DFT results

1. dizirconium silicide in I4/mcm, vacancies created by randomly removing Zr atoms, defect site fraction 6.2/100 overall, 9% on Zr sites, spin-polarized with FM initial guess: DFT-PBEsol (remark: from only one cell; not fully relaxed; relaxed without spin) mean size of an atom's magnetic moment 0.00 μB, largest size of an atom's magnetic moment 0.00 μB